Relaxed structures from a DFT study of interstitial Be at the Frank partial of interstitial type in Si (Fd-3m)

They can include metastable forms and reference structures, such as a clean host or a free molecule. Learned potentials proposed many of the starting structures, and made any amorphous part.

The defect in the dipole's cell (BeSi624, charge +1, net moment 1 μB), relaxed in r2SCAN:
625
Lattice="20.0514 -20.3168 -0.0005 20.2121 20.3168 -0.0013 0 0 15.3992" pbc="T T T"
Si 25.358 -12.389 0.021
Si 18.645 -9.753 0.018
Si 14.109 -9.156 0.004
Si 20.895 -9.007 0.04
Si 14.134 -6.764 0.044
Si 25.56 6.78 0.042
Si 18.802 9.02 0.04
Si 25.588 9.172 0.003
Si 21.051 9.767 0.018
Si 14.34 12.399 0.019
Si 25.372 -10.045 0.059
Si 27.657 -9.517 0.103
Si 27.652 -7.135 0.12
Si 20.92 -6.656 0.08
Si 29.918 -6.558 0.131
Si 23.2 -5.969 0.101
Si 16.368 -5.894 0.068
Si 23.241 -3.594 0.142
Si 16.383 -3.514 0.118
Si 11.803 -2.809 0.12
Si 18.659 -2.736 0.129
Si 21.031 2.75 0.129
Si 27.884 2.825 0.118
Si 23.307 3.53 0.118
Si 16.448 3.606 0.141
Si 23.326 5.909 0.067
Si 16.493 5.981 0.101
Si 9.775 6.564 0.132
Si 18.772 6.669 0.08
Si 12.04 7.145 0.12
Si 12.038 9.527 0.103
Si 14.322 10.055 0.06
Si 29.931 -4.16 0.177
Si 25.527 -2.885 0.169
Si 18.707 -0.364 0.193
Si 20.981 0.379 0.193
Si 14.163 2.897 0.168
Si 9.757 4.167 0.177
Si 25.511 -0.465 0.284
Si 14.174 0.476 0.281
Si 11.915 -0.293 0.425
Si 27.769 0.31 0.425
Si 8.303 -1.34 1.472
Si 31.39 1.354 1.473
Si 33.709 -1.153 1.578
Si 6.016 -1.136 1.596
Si 33.678 1.153 1.586
Si 35.846 -1.953 1.731
Si 5.957 1.125 1.654
Si 3.849 1.959 1.736
Si 37.817 1.985 1.712
Si 22.097 18.344 1.731
Si 19.952 19.167 1.731
Si 19.754 -19.14 1.751
Si 17.558 -15.987 1.831
Si 6.398 -4.773 1.839
Si 8.513 -3.636 1.84
Si 31.174 3.656 1.838
Si 33.284 4.793 1.821
Si 19.95 15.209 1.848
Si 22.144 16.002 1.834
Si 24.119 -16.058 1.868
Si 19.757 -15.198 1.853
Si 13.069 -13.192 1.867
Si 26.442 -13.248 1.945
Si 19.75 -12.866 1.896
Si 15.256 -12.222 1.886
Si 21.988 -12.141 1.919
Si 15.267 -9.863 1.926
Si 10.804 -9.569 1.892
Si 17.497 -9.013 1.947
Si 10.866 -7.192 1.888
Si 33.337 -4.737 1.895
Si 35.63 -4.259 1.878
Si 6.364 4.743 1.898
Si 28.828 7.209 1.886
Si 22.2 9.028 1.946
Si 28.894 9.585 1.891
Si 24.43 9.881 1.925
Si 17.713 12.151 1.919
Si 24.444 12.24 1.886
Si 19.948 12.877 1.897
Si 26.627 13.217 1.866
Si 13.254 13.251 1.944
Si 28.74 -10.435 2.032
Si 22.008 -9.805 1.962
Si 24.285 -9.179 1.986
Si 31.001 -7.49 2.041
Si 24.306 -6.816 2.023
Si 17.517 -6.651 1.989
Si 26.588 -6.199 2.048
Si 12.979 -6.022 1.972
Si 19.779 -5.88 2.008
Si 12.972 -3.588 2.035
Si 26.714 3.605 2.032
Si 19.914 5.894 2.008
Si 26.715 6.038 1.97
Si 13.106 6.209 2.048
Si 22.176 6.667 1.988
Si 15.386 6.827 2.023
Si 8.695 7.501 2.042
Si 15.411 9.19 1.986
Si 17.687 9.815 1.962
Si 10.956 10.446 2.033
Si 26.62 -3.792 2.086
Si 19.81 -3.516 2.05
Si 28.901 -3.149 2.137
Si 22.097 -2.787 2.069
Si 15.229 -2.731 2.05
Si 22.118 -0.412 2.125
Si 17.568 0.425 2.125
Si 24.459 2.745 2.05
Si 17.592 2.8 2.069
Si 10.79 3.158 2.136
Si 19.879 3.53 2.05
Si 13.069 3.802 2.084
Si 15.303 -0.337 2.178
Si 24.381 0.352 2.179
Si 28.801 -0.715 2.429
Si 10.878 0.72 2.424
Si 8.829 -0.069 3.334
Si 30.853 0.085 3.329
Si 5.043 -1.931 3.543
Si 32.518 -1.589 3.55
Be 34.638 -0.303 3.522
Si 34.655 2.02 3.528
Si 2.889 -1.158 3.644
Si 36.818 1.185 3.64
Si 7.156 1.597 3.575
Si 20.77 -18.334 3.676
Si 36.88 -1.156 3.677
Si 2.853 1.155 3.661
Si 18.981 18.336 3.669
Si 20.835 -15.992 3.773
Si 23.053 -15.256 3.796
Si 16.473 -15.217 3.765
Si 16.423 -12.892 3.808
Si 23.08 -12.942 3.841
Si 18.641 -12.094 3.826
Si 11.953 -10.225 3.817
Si 9.715 -6.54 3.802
Si 5.194 -4.22 3.755
Si 9.738 -4.151 3.788
Si 32.272 -3.891 3.827
Si 7.445 3.883 3.819
Si 29.945 4.167 3.786
Si 34.486 4.317 3.76
Si 29.979 6.556 3.8
Si 32.105 7.727 3.794
Si 27.745 10.243 3.816
Si 21.062 12.107 3.826
Si 27.799 12.607 3.795
Si 16.621 12.947 3.843
Si 23.276 12.913 3.807
Si 23.239 15.235 3.765
Si 16.656 15.262 3.799
Si 18.871 15.995 3.773
Si 25.361 -12.385 3.871
Si 25.376 -10.041 3.909
Si 18.645 -9.752 3.868
Si 14.109 -9.155 3.854
Si 20.895 -9.007 3.89
Si 14.135 -6.763 3.893
Si 20.919 -6.656 3.93
Si 16.368 -5.893 3.917
Si 23.326 5.909 3.917
Si 18.772 6.669 3.93
Si 25.559 6.78 3.891
Si 18.802 9.019 3.89
Si 25.588 9.172 3.853
Si 21.051 9.766 3.868
Si 14.323 10.053 3.91
Si 14.34 12.398 3.871
Si 27.663 -9.511 3.954
Si 27.66 -7.125 3.971
Si 29.93 -6.547 3.983
Si 23.199 -5.97 3.951
Si 29.945 -4.14 4.029
Si 23.239 -3.594 3.991
Si 16.382 -3.514 3.968
Si 25.525 -2.886 4.019
Si 11.803 -2.808 3.97
Si 18.659 -2.736 3.979
Si 18.707 -0.364 4.043
Si 20.98 0.379 4.043
Si 21.03 2.75 3.979
Si 27.881 2.824 3.967
Si 14.163 2.897 4.018
Si 23.306 3.53 3.968
Si 16.448 3.605 3.991
Si 9.758 4.167 4.027
Si 16.494 5.981 3.951
Si 9.775 6.564 3.982
Si 12.04 7.144 3.97
Si 12.038 9.526 3.954
Si 25.506 -0.466 4.131
Si 14.174 0.476 4.131
Si 11.914 -0.293 4.275
Si 27.761 0.309 4.277
Si 8.303 -1.34 5.322
Si 31.388 1.347 5.31
Si 6.016 -1.137 5.447
Si 33.676 1.152 5.443
Si 33.718 -1.139 5.539
Si 5.957 1.125 5.505
Si 19.751 -19.141 5.59
Si 35.85 -1.958 5.606
Si 3.849 1.959 5.588
Si 37.813 1.985 5.596
Si 22.094 18.343 5.574
Si 19.947 19.165 5.605
Si 24.119 -16.058 5.718
Si 17.557 -15.987 5.688
Si 19.757 -15.199 5.702
Si 13.068 -13.191 5.717
Si 19.75 -12.866 5.747
Si 15.255 -12.223 5.739
Si 10.804 -9.568 5.741
Si 10.865 -7.192 5.737
Si 6.398 -4.773 5.69
Si 35.634 -4.264 5.719
Si 8.513 -3.636 5.69
Si 31.172 3.65 5.686
Si 6.364 4.743 5.747
Si 33.28 4.793 5.707
Si 28.827 7.209 5.734
Si 28.893 9.585 5.739
Si 24.444 12.24 5.737
Si 19.948 12.877 5.746
Si 26.627 13.217 5.716
Si 19.95 15.209 5.707
Si 22.143 16.002 5.684
Si 26.442 -13.248 5.795
Si 21.988 -12.141 5.769
Si 15.266 -9.864 5.775
Si 22.009 -9.805 5.811
Si 24.286 -9.179 5.836
Si 17.497 -9.014 5.797
Si 17.517 -6.651 5.838
Si 12.979 -6.022 5.821
Si 33.34 -4.741 5.76
Si 26.715 6.038 5.819
Si 22.176 6.667 5.838
Si 22.2 9.028 5.796
Si 15.411 9.19 5.837
Si 17.687 9.815 5.812
Si 24.43 9.881 5.774
Si 17.714 12.15 5.772
Si 13.254 13.248 5.799
Si 28.74 -10.436 5.882
Si 31 -7.491 5.894
Si 24.307 -6.815 5.872
Si 26.588 -6.197 5.899
Si 19.779 -5.88 5.858
Si 26.622 -3.79 5.934
Si 12.972 -3.589 5.885
Si 19.81 -3.517 5.9
Si 22.097 -2.787 5.919
Si 15.229 -2.731 5.9
Si 24.458 2.745 5.9
Si 17.592 2.8 5.919
Si 19.879 3.53 5.9
Si 26.714 3.605 5.884
Si 13.068 3.802 5.934
Si 19.914 5.894 5.858
Si 13.106 6.209 5.898
Si 15.386 6.826 5.872
Si 8.694 7.5 5.892
Si 10.955 10.445 5.882
Si 28.902 -3.14 5.99
Si 22.118 -0.412 5.975
Si 15.303 -0.337 6.028
Si 17.568 0.425 5.975
Si 24.381 0.352 6.03
Si 10.79 3.158 5.987
Si 28.802 -0.702 6.277
Si 10.878 0.72 6.274
Si 8.828 -0.07 7.184
Si 30.85 0.1 7.185
Si 5.037 -1.931 7.391
Si 7.157 1.597 7.425
Si 34.671 1.945 7.396
Si 20.758 -18.338 7.526
Si 32.485 -1.59 7.455
Si 2.881 -1.159 7.494
Si 36.855 -1.138 7.528
Si 2.844 1.154 7.508
Si 36.818 1.171 7.508
Si 18.936 18.345 7.527
Si 20.831 -15.996 7.624
Si 23.049 -15.259 7.646
Si 16.46 -15.22 7.618
Si 5.193 -4.22 7.605
Si 9.737 -4.151 7.638
Si 29.946 4.163 7.637
Si 34.504 4.235 7.606
Si 29.979 6.553 7.646
Si 32.105 7.726 7.647
Si 27.799 12.607 7.645
Si 23.238 15.236 7.616
Si 18.872 16.004 7.626
Si 16.424 -12.897 7.659
Si 23.077 -12.945 7.691
Si 25.357 -12.389 7.72
Si 18.639 -12.094 7.676
Si 11.952 -10.226 7.666
Si 18.645 -9.753 7.718
Si 14.109 -9.156 7.703
Si 20.895 -9.007 7.739
Si 14.134 -6.764 7.742
Si 9.715 -6.541 7.652
Si 32.244 -3.886 7.674
Si 7.445 3.883 7.669
Si 25.56 6.78 7.741
Si 18.802 9.019 7.74
Si 25.588 9.172 7.702
Si 21.051 9.767 7.718
Si 27.746 10.242 7.665
Si 21.061 12.108 7.676
Si 14.341 12.397 7.725
Si 23.275 12.914 7.657
Si 16.62 12.954 7.692
Si 16.656 15.269 7.654
Si 25.371 -10.046 7.759
Si 27.657 -9.518 7.803
Si 27.651 -7.135 7.82
Si 20.92 -6.656 7.779
Si 29.916 -6.557 7.834
Si 23.199 -5.969 7.801
Si 16.367 -5.894 7.767
Si 23.24 -3.594 7.84
Si 16.382 -3.514 7.818
Si 11.803 -2.809 7.819
Si 18.659 -2.736 7.829
Si 21.03 2.75 7.829
Si 27.882 2.823 7.819
Si 23.306 3.53 7.818
Si 16.448 3.605 7.841
Si 23.326 5.909 7.767
Si 16.493 5.981 7.801
Si 9.775 6.564 7.832
Si 18.772 6.669 7.78
Si 12.039 7.144 7.82
Si 12.037 9.526 7.804
Si 14.322 10.053 7.76
Si 29.928 -4.159 7.879
Si 25.526 -2.886 7.869
Si 18.707 -0.364 7.893
Si 20.981 0.379 7.893
Si 14.163 2.897 7.868
Si 9.757 4.167 7.877
Si 25.508 -0.467 7.982
Si 14.173 0.476 7.981
Si 11.914 -0.293 8.125
Si 27.763 0.31 8.129
Si 8.298 -1.341 9.171
Si 31.383 1.363 9.175
Si 6.01 -1.137 9.295
Si 33.667 1.152 9.29
Si 19.753 -19.146 9.448
Si 35.843 -1.954 9.442
Si 33.741 -1.108 9.35
Si 5.953 1.125 9.352
Si 3.844 1.957 9.435
Si 37.822 1.99 9.439
Si 22.091 18.345 9.429
Si 19.946 19.16 9.447
Si 17.559 -15.986 9.536
Si 6.397 -4.773 9.539
Si 8.512 -3.636 9.54
Si 31.174 3.658 9.539
Si 33.292 4.787 9.538
Si 22.142 16.003 9.534
Si 24.117 -16.06 9.568
Si 19.755 -15.197 9.553
Si 13.07 -13.201 9.565
Si 26.44 -13.25 9.645
Si 19.751 -12.866 9.597
Si 15.253 -12.224 9.587
Si 21.987 -12.14 9.619
Si 15.266 -9.865 9.625
Si 10.805 -9.571 9.591
Si 17.497 -9.014 9.646
Si 10.866 -7.194 9.587
Si 33.334 -4.736 9.603
Si 35.629 -4.253 9.572
Si 6.362 4.741 9.597
Si 28.829 7.207 9.583
Si 22.2 9.029 9.646
Si 28.894 9.583 9.588
Si 24.43 9.881 9.624
Si 17.712 12.152 9.621
Si 24.443 12.24 9.586
Si 19.948 12.878 9.597
Si 26.627 13.217 9.565
Si 13.251 13.255 9.646
Si 19.949 15.209 9.556
Si 28.738 -10.438 9.732
Si 22.008 -9.805 9.661
Si 24.284 -9.18 9.686
Si 30.999 -7.493 9.743
Si 24.305 -6.817 9.722
Si 17.517 -6.652 9.688
Si 26.586 -6.2 9.749
Si 12.979 -6.023 9.671
Si 19.779 -5.88 9.708
Si 12.972 -3.59 9.735
Si 19.811 -3.517 9.75
Si 26.715 3.605 9.735
Si 19.914 5.894 9.708
Si 26.715 6.038 9.669
Si 13.106 6.209 9.748
Si 22.176 6.667 9.688
Si 15.386 6.827 9.723
Si 8.693 7.499 9.742
Si 15.411 9.19 9.687
Si 17.686 9.817 9.662
Si 10.953 10.444 9.732
Si 26.619 -3.793 9.784
Si 28.897 -3.148 9.839
Si 22.098 -2.787 9.769
Si 15.229 -2.731 9.75
Si 22.119 -0.412 9.825
Si 17.568 0.425 9.825
Si 24.459 2.745 9.75
Si 17.592 2.8 9.768
Si 10.79 3.158 9.836
Si 19.879 3.531 9.75
Si 13.068 3.802 9.783
Si 15.303 -0.337 9.878
Si 24.383 0.352 9.88
Si 28.805 -0.71 10.124
Si 10.876 0.719 10.124
Si 8.824 -0.069 11.033
Si 30.855 0.083 11.03
Si 5.038 -1.931 11.244
Si 34.653 1.95 11.237
Si 32.521 -1.588 11.256
Si 2.883 -1.16 11.345
Si 36.803 1.172 11.342
Si 7.151 1.596 11.274
Si 20.767 -18.339 11.376
Si 36.848 -1.14 11.363
Si 2.851 1.153 11.361
Si 18.931 18.35 11.373
Si 20.831 -15.996 11.472
Si 23.048 -15.259 11.496
Si 16.459 -15.218 11.464
Si 16.423 -12.896 11.507
Si 23.077 -12.945 11.541
Si 18.639 -12.093 11.525
Si 11.953 -10.229 11.517
Si 9.715 -6.542 11.502
Si 5.193 -4.221 11.455
Si 9.737 -4.152 11.488
Si 32.243 -3.874 11.519
Si 7.444 3.882 11.519
Si 29.946 4.17 11.486
Si 34.502 4.239 11.451
Si 29.979 6.558 11.5
Si 32.109 7.723 11.494
Si 27.747 10.241 11.515
Si 21.06 12.107 11.526
Si 27.799 12.606 11.495
Si 23.274 12.914 11.507
Si 16.618 12.954 11.542
Si 23.238 15.236 11.465
Si 16.653 15.267 11.497
Si 18.868 16.009 11.473
Si 25.357 -12.39 11.57
Si 25.371 -10.046 11.609
Si 18.645 -9.753 11.568
Si 14.109 -9.157 11.553
Si 20.895 -9.007 11.589
Si 14.135 -6.765 11.593
Si 20.92 -6.656 11.629
Si 16.368 -5.894 11.617
Si 23.326 5.909 11.617
Si 18.772 6.67 11.63
Si 25.56 6.78 11.591
Si 18.801 9.022 11.591
Si 25.588 9.172 11.552
Si 21.051 9.767 11.568
Si 14.321 10.055 11.61
Si 14.339 12.399 11.571
Si 27.656 -9.519 11.653
Si 27.651 -7.137 11.67
Si 29.915 -6.557 11.682
Si 23.199 -5.969 11.65
Si 29.931 -4.161 11.727
Si 23.24 -3.594 11.691
Si 16.383 -3.515 11.668
Si 25.526 -2.885 11.718
Si 11.803 -2.809 11.669
Si 18.659 -2.736 11.679
Si 18.708 -0.364 11.743
Si 20.981 0.379 11.743
Si 21.031 2.75 11.679
Si 27.885 2.824 11.668
Si 14.163 2.897 11.718
Si 23.307 3.53 11.668
Si 16.448 3.606 11.691
Si 9.756 4.166 11.727
Si 16.493 5.982 11.651
Si 9.774 6.563 11.682
Si 12.039 7.144 11.67
Si 12.037 9.526 11.653
Si 25.512 -0.466 11.832
Si 14.173 0.476 11.83
Si 11.914 -0.294 11.974
Si 27.769 0.31 11.974
Si 8.301 -1.34 13.021
Si 31.382 1.363 13.012
Si 6.013 -1.137 13.146
Si 33.666 1.153 13.137
Si 33.745 -1.107 13.168
Si 5.955 1.125 13.206
Si 19.752 -19.145 13.294
Si 35.846 -1.953 13.287
Si 3.846 1.957 13.288
Si 37.822 1.991 13.265
Si 22.089 18.346 13.28
Si 19.942 19.161 13.292
Si 24.118 -16.059 13.417
Si 17.558 -15.985 13.381
Si 19.755 -15.196 13.401
Si 13.071 -13.2 13.416
Si 19.751 -12.865 13.446
Si 15.254 -12.224 13.436
Si 10.806 -9.571 13.441
Si 10.866 -7.194 13.437
Si 6.398 -4.773 13.389
Si 33.334 -4.734 13.444
Si 35.628 -4.251 13.416
Si 8.513 -3.636 13.39
Si 31.176 3.658 13.385
Si 6.362 4.742 13.447
Si 33.294 4.788 13.383
Si 28.829 7.208 13.435
Si 28.893 9.584 13.441
Si 24.444 12.24 13.436
Si 19.947 12.879 13.447
Si 26.627 13.216 13.416
Si 19.948 15.21 13.399
Si 22.141 16.004 13.383
Si 26.441 -13.249 13.494
Si 21.987 -12.14 13.469
Si 15.267 -9.865 13.475
Si 22.008 -9.805 13.511
Si 24.285 -9.179 13.536
Si 17.497 -9.014 13.496
Si 17.517 -6.652 13.538
Si 12.979 -6.023 13.521
Si 26.716 6.038 13.52
Si 22.177 6.667 13.538
Si 22.201 9.029 13.496
Si 15.411 9.191 13.536
Si 17.686 9.819 13.513
Si 24.431 9.882 13.474
Si 17.711 12.156 13.471
Si 13.251 13.256 13.495
Si 28.738 -10.438 13.581
Si 30.999 -7.493 13.59
Si 24.305 -6.816 13.572
Si 26.586 -6.2 13.598
Si 19.779 -5.88 13.558
Si 26.619 -3.793 13.634
Si 12.972 -3.589 13.584
Si 19.811 -3.516 13.6
Si 22.098 -2.787 13.619
Si 15.229 -2.731 13.6
Si 24.46 2.746 13.6
Si 17.592 2.8 13.618
Si 19.879 3.531 13.6
Si 26.716 3.605 13.582
Si 13.068 3.802 13.633
Si 19.914 5.894 13.557
Si 13.106 6.21 13.598
Si 15.386 6.828 13.572
Si 8.693 7.499 13.592
Si 10.954 10.444 13.582
Si 28.899 -3.15 13.686
Si 22.12 -0.411 13.676
Si 15.303 -0.337 13.727
Si 17.568 0.425 13.675
Si 24.385 0.352 13.729
Si 10.79 3.158 13.686
Si 28.801 -0.712 13.975
Si 10.878 0.72 13.974
Si 8.829 -0.07 14.883
Si 30.848 0.101 14.875
Si 32.488 -1.593 15.047
Si 5.039 -1.931 15.094
Si 7.157 1.597 15.124
Si 34.668 1.942 15.079
Si 20.761 -18.337 15.224
Si 2.884 -1.159 15.193
Si 36.852 -1.13 15.204
Si 2.846 1.155 15.213
Si 36.819 1.178 15.177
Si 18.932 18.348 15.222
Si 20.831 -15.995 15.321
Si 23.05 -15.258 15.345
Si 16.459 -15.222 15.312
Si 5.193 -4.22 15.305
Si 9.737 -4.151 15.338
Si 29.948 4.166 15.333
Si 34.502 4.233 15.298
Si 32.107 7.725 15.342
Si 27.799 12.607 15.345
Si 23.238 15.236 15.313
Si 16.654 15.276 15.343
Si 18.871 16.007 15.321
Si 16.423 -12.898 15.357
Si 23.077 -12.945 15.39
Si 18.639 -12.095 15.375
Si 11.953 -10.226 15.368
Si 9.716 -6.541 15.352
Si 32.246 -3.882 15.368
Si 7.445 3.883 15.368
Si 29.979 6.555 15.352
Si 27.746 10.242 15.366
Si 21.061 12.108 15.374
Si 23.275 12.914 15.357
Si 16.618 12.959 15.395
